DFT results

Task: estimate the AM05 result for RhCu₅ (space group P4/mmm, tetragonal) (remark: doubtful: it includes the strain energy of another functional's geometry).
Answer: E_form 0.05 eV per atom

Task: estimate the GGA-PBEsol result for Ag₂Zr₂Zn (space group I4/mmm, tetragonal).
Answer: E_form -0.14 eV per atom

Q: What does r2SCAN+SOC give for Tl₂GeS (space group I4̄2d, tetragonal)?
A: The E_form is 0.01 eV per atom.

Q: What does HSE give for Mg3Zn2S3Se2 (space group Cm)?
A: The E_form is -1.25 eV per atom.